DFT results

Crystal, System, Theory, Remark, Defect level (+1/0) above E_V of 4H-SiC [eV]
Si dangling bond (backed by three C) with P in place of the Si near the interface of nitrided SiO2 on the polar faces of 4H-SiC, "0.7 Å deep on the 4H-SiC side of interface 1, nitrided SiO₂/Si-face 4H-SiC(0001)", r2SCAN meta-GGA, one site in one model; the same calculation in HSE06 missed its lab check, 0.36